Simulation summary

compound	space group	case	theory	remark	ΔE relative to the Pmn21 configuration [meV/atom]
AgInS<sub>2</sub>	Amm2	-	r2SCAN	-	17.90
Mg<sub>2</sub>TiSiN<sub>4</sub>	Pmc2<sub>1</sub>	-	r2SCAN	-	-12.89
RuPN	Pmn2<sub>1</sub>	Pm ordered phase	PET-OMat-S (machine-learned potential)	-	6.141
Pb<sub>3</sub>SnS<sub>4</sub>	P4/mmm	Pm-3m ordered phase	HSE06	doubtful: it includes the strain energy of another functional's geometry	14.15